| compound | symmetry | system | functional | result |
|---|---|---|---|---|
| ScRh4 | C2/m | La substituting for Sc, 1 in 6 | DFT (r2SCAN) | D(E) averaged from about 0.4 eV below to about 0.4 eV above E_F 1.030 states/eV per atom |
| Hf2NbTi2C5 | R-3m | Ag atom occupying a Ti lattice site, 1 of 8 replaced | SCAN+rVV10 | D(E) averaged from about 0.4 eV below to about 0.4 eV above E_F 0.282 states/eV per atom |
| RuFeSi | Cmcm | Co substituting for Fe, 8.33% Co | DFT (r2SCAN) | D(E) averaged from about 0.4 eV below to about 0.4 eV above E_F 0.637 states/eV per atom; spin polarization P close to the Fermi level -44.48 %; cell spin magnetic moment 32.01 μB; max. atomic spin moment m_s 2.534 μB |
| ordered Sn0.125Ge0.875 | C2/m | neutral Ge antisite on the Sn site, supercell of 32 atoms | DFT-PBEsol | D(E) averaged from about 0.4 eV below to about 0.4 eV above E_F 0.062 states/eV per atom |